Q: What does transition-state theory on rev-vdW-DF2//r²SCAN+rVV10 give for the reaction O-H* + ReF6 → O-ReF5* + HF (first ligand exchange) on OH-terminated α-cristobalite SiO2(101), 4.9 single SiOH/nm² (1.63 nm² cell) (remark: r2SCAN+rVV10 missed its lab check on barriers)?
A: The log10(k/s⁻¹) from the adsorbed state at 300 °C is 5.5 and the log10(k/s⁻¹) from the adsorbed state at 400 °C is 6.3.

Task: estimate the transition-state theory on RPBE//r²SCAN+rVV10 result for the reaction O-H* + O-InMe(dmp)* → (O)2In(dmp)* + CH4 (later ligand exchange; following O-H* + InMe2(dmp) → O-InMe(dmp)* + CH4; the grafted In is bonded to one O and one OH of the surface; dmp = 3-dimethylaminopropyl) on hydroxylated bixbyite In2O3(111), with 3.4 bridging OH per nm² (1.78 nm² cell) (remark: r2SCAN+rVV10 missed its lab check on barriers; a lower path may exist; may be largely strain; this method's largest rise lies between other states).
Answer: log10 of the rate constant in s⁻¹ at 100 °C -4.2, log10 of the rate constant in s⁻¹ at 200 °C -0.4, log10 of the rate constant in s⁻¹ at 300 °C 2.1 and log10 of the rate constant in s⁻¹ at 400 °C 3.8

Q: What does transition-state theory on r²SCAN+rVV10 give for the reaction GaCl3(g) → GaCl2* + Cl* (dissociative adsorption; GaCl2 goes to the N atom and Cl to the Al atom) at two top atoms that face each other across a trough (bare Al and bare N) on clean AlN(10-10) (1.23 nm² cell) (remark: this method missed its lab check on barriers; other bonds change too)?
A: The log10(k/s⁻¹) from the adsorbed state at 1100 °C is 11.8, the log10(k/s⁻¹) from the adsorbed state at 1350 °C is 12.0 and the log10(k/s⁻¹) from the adsorbed state at 1600 °C is 12.1.

Task: estimate the transition-state theory on HSE06-D3(BJ)//r²SCAN+rVV10 result for the reaction Si-H* + AlMeCl2 → Si-AlCl2* + CH4 (ligand exchange on a hydrogen-ended surface) on Si(100)-2×1 fully terminated by H–Si–Si–H dimers (1.18 nm² cell) (remark: not checked against measurements).
Answer: log10(k/s⁻¹) from the adsorbed state at 300 °C 0.8 and log10(k/s⁻¹) from the adsorbed state at 400 °C 2.6

Task: estimate the transition-state theory on r²SCAN+rVV10 result for the reaction N-H* + N-ZnEt* → (N)2Zn* + C2H6 (later ligand exchange; following N-H* + ZnEt2 → N-ZnEt* + C2H6; the grafted Zn is bonded to one N and one NH2 of the surface) on β-Si3N4(0001) surface with 6.0 NH2/nm² and 6.0 NH/nm² (1.50 nm² cell) (remark: this method missed its lab check on barriers; a lower path may exist; may be largely strain).
Answer: log₁₀(k/s⁻¹) for barrier crossing at 100 °C -9.4, log₁₀(k/s⁻¹) for barrier crossing at 200 °C -4.7, log₁₀(k/s⁻¹) for barrier crossing at 300 °C -1.6 and log₁₀(k/s⁻¹) for barrier crossing at 400 °C 0.6

Q: What does transition-state theory on r²SCAN+rVV10 give for the reaction AsH2C(CH3)3(g) → AsHC(CH3)3* + H* (dissociative adsorption; AsHC(CH3)3 goes to the In atom and H to the P atom) at two bonded surface atoms (bare In and bare P) on bare InP(111)A-(2×2) (1.80 nm² cell) (remark: this method missed its lab check on barriers)?
A: The log10(k/s⁻¹) from the adsorbed state at 400 °C is 6.5, the log10(k/s⁻¹) from the adsorbed state at 550 °C is 7.6 and the log10(k/s⁻¹) from the adsorbed state at 700 °C is 8.4.

Q: What does transition-state theory on rev-vdW-DF2//r²SCAN+rVV10 give for the reaction S (adatom) + Ge (top layer) → S (top layer) + Ge (adatom) (an adatom's exchange into the top layer) on 2×1 reconstruction of the clean Ge(001) surface (2.56 nm² cell) (remark: not checked against measurements)?
A: The log10 of the rate constant in s⁻¹ at 300 °C is 5.1, the log10 of the rate constant in s⁻¹ at 400 °C is 6.3 and the log10 of the rate constant in s⁻¹ at 500 °C is 7.2.

Q: What does transition-state theory on rev-vdW-DF2//r²SCAN+rVV10 give for the ligand transfer F* + Al(C2H5)3 → C2H5* + AlF(C2H5)2, which hands C2H5 to a top Al atom (originally bonded to 2 O and 2 F) on amorphous Al2O3 with 7.2 F per nm² (1.11 nm² cell) (remark: r2SCAN+rVV10 missed its lab check on barriers; a higher saddle may lie on the way; one patch of a glass that a learned potential made; the products lie above the transition state; the surface is metastable, as it has a lower form)?
A: The log10(k/s⁻¹) from the adsorbed state at 150 °C is 4.8, the log10(k/s⁻¹) from the adsorbed state at 250 °C is 6.2 and the log10(k/s⁻¹) from the adsorbed state at 350 °C is 7.2.

Q: What does transition-state theory on RPBE//r²SCAN+rVV10 give for the reaction CH3* → CH2* + H* (decomposition of an adsorbed fragment; the group's H moves to a surface Ge atom that is bonded to its site, and its C atom bonds to a surface Ge atom that is bonded to its site) at neighbouring atoms of two dimers in one row (Ge-CH3 and Ge-H) on otherwise clean germanium (001)-(2×1) surface (2.56 nm² cell) (remark: r2SCAN+rVV10 missed its lab check on barriers)?
A: The log10 of the rate constant in s⁻¹ at 300 °C is -3.5, the log10 of the rate constant in s⁻¹ at 400 °C is -1.1 and the log10 of the rate constant in s⁻¹ at 500 °C is 0.6.

Q: What does transition-state theory on rev-vdW-DF2//r²SCAN+rVV10 give for the reaction AlMe2(OiPr) → AlMe(OiPr)* + Me* (dissociative adsorption) on clean Al(111) (1.10 nm² cell) (remark: r2SCAN+rVV10 missed its lab check on barriers)?
A: The log10(k/s⁻¹) from the adsorbed state at 100 °C is 5.1, the log10(k/s⁻¹) from the adsorbed state at 200 °C is 6.7, the log10(k/s⁻¹) from the adsorbed state at 300 °C is 7.8 and the log10(k/s⁻¹) from the adsorbed state at 400 °C is 8.5.

Q: What does transition-state theory on r²SCAN+rVV10 give for the etch step *GaF2 + *O + HF(g) + H2O(g) → *GaF2-F + *O-H + H2O(g) (HF splitting its H-F bond over GaF2 and O, with H2O as the proton's relay) on fluorinated β-Ga2O3(010) (2.9 nm⁻² terminal F, 8.7 nm⁻² bridging F) (at a site with one Ga that starts bonded to F at 1.75, F at 1.99, O at 1.87, O at 1.87 and O at 2.05 Å, 1.37 nm² cell) (remark: not checked against measurements; a barrierless path may exist; a higher saddle may lie on the way; the products lie above the transition state; the surface is metastable, as it has a lower form)?
A: The log10(k/s⁻¹) for barrier crossing from the adsorbed state at 25 °C is -9.9, the log10(k/s⁻¹) for barrier crossing from the adsorbed state at 250 °C is -0.1 and the log10(k/s⁻¹) for barrier crossing from the adsorbed state at 600 °C is 5.2.